compound & symmetry & functional & result \\
\hline
orthorhombic Ga2InP4H3 & Cmc2_1 & HSE06 & calculated minimum direct band gap 2.26 eV; mass per unit volume 3.43 g cm⁻³; energy relative to the most stable decomposition products 77 meV atom⁻¹ \\
orthorhombic Ga2CaI4 & Cmmm & r²SCAN+rVV10 & mass per unit volume 4.29 g cm⁻³; energy relative to the most stable decomposition products 76 meV atom⁻¹; E_coh 2.95 eV per atom \\
orthorhombic ordered Ga0.5Al0.5Br2 & Pnna & r²SCAN+D4 & mass per unit volume 3.66 g cm⁻³; energy relative to the most stable decomposition products -6 meV atom⁻¹ \\
tetragonal GaAuTe2 & I-42d & r²SCAN with spin-orbit coupling & E_inv (r2SCAN, negative for inverted bands) -0.32 eV \\